Computed values

Within r²SCAN, CaCrPa₂O₈ (Cmmm, no. 65) is found to have an electron DOS effective mass of 7.3 m_e, an effective density of states for electrons at room temperature of 5e+20 cm^-3, a ΔE to next CB (same spin) of 1.35 eV, a hole effective mass of 14 m_e, an effective hole mass for density of states calculations of 17 m_e and an effective density of states at the valence band edge at room temperature of 1.7e+21 cm^-3.
Within r²SCAN, CoNiPdPt (I4̄m2, no. 119) is found to have an average net Bader charge per Co atom of 0.59 e, an average net Bader charge per Ni atom of 0.29 e, an average net Bader charge per Pd atom of -0.24 e and an average net Bader charge per Pt atom of -0.65 e.
Within r²SCAN, K₄TlF₅ (I4/m, no. 87) is found to have an average net Bader charge per K atom of 0.87 e, an average net Bader charge per Tl atom of 0.81 e and an average net Bader charge per F atom of -0.86 e.
SrLaAgTeS₂ (Cmcm, no. 63) was studied in r²SCAN+rVV10, where its Vzz(Ag) equals 3.93 ×10²¹ V/m², its EFG asymmetry parameter η at the Ag site equals 0.08, its Vzz(Sr) equals -3.60 ×10²¹ V/m², its EFG asymmetry parameter η at the Sr site equals 0.12, its absolute value of the nuclear quadrupole coupling constant of strontium equals 26.5 MHz and its highest ν_NQR(Sr) equals 4.42 MHz.
Within r²SCAN, Pt₃Zn (Cmmm, no. 65) is found to have a bandgap calculated with spin–orbit coupling (SOC) of 0.00 eV.
Within r²SCAN+rVV10, Li₂HPO₃·H₂O (P2₁/c, no. 14) is found to have a distance to the convex hull of 18 meV/atom, a cohesive energy of 4.34 eV atom⁻¹ and a theoretical density of 2.00 g/cm3.
Within r²SCAN with spin–orbit coupling, Sr₆SbP₃ (P2₁/m, no. 11) is found to have a spin-orbit-induced spin splitting in the valence band of 0.00 meV, a k-linear spin-splitting coefficient of the valence band of 0.00 eV Å, a conduction-band spin splitting of 0.00 meV and a spin-splitting coefficient αCB of 0.00 eV Å.
Within r²SCAN+rVV10, Ag₂AlTe₃ (Cc, no. 9) is found to have a Vzz(Al) of -0.75 ×10²¹ V/m², an EFG asymmetry parameter η at the Al site of 0.85, an absolute value of the nuclear quadrupole coupling constant of aluminum of 2.65 MHz and a highest ν_NQR(Al) of 0.719 MHz.